orthorhombic AlB3P4 (space group Imm2, orthorhombic)
functional: r2SCAN+D4
calculated electronic band gap: 0.79 eV

monoclinic CoAl (space group C2/m, monoclinic), +2% biaxial strain in the (010) plane, other dimensions held
functional: GGA-PBE
calculated electronic band gap: 0.00 eV
experiment: unstrained CoAl (Pm-3m): band gap = 0 eV (metallic, no gap)